DFT results

vacuum-separated HfO₂ (101) slab containing 6 cation planes and constructed from the tetragonal structure (space group P42/nmc), indices referred to a 3.6 × 3.6 × 5.2 Å cell, clean surfaces, 2 Lu substituting for Hf and 1 O vacancy per 45 Å² surface cell, dopants in the top cation layer by r²SCAN+rVV10 (remark: not checked against measurements; the doped film is only metastable) => mean Lu ECoN 6.1, average Lu bond length 2.279 Å, average Bader effective charge of Lu 2.16 e, min. Lu–Lu pair distance 3.43 Å, minimum distance between Lu and the oxygen vacancy 4.07 Å, mean bond-vector change far from the dopant atoms 0.02 Å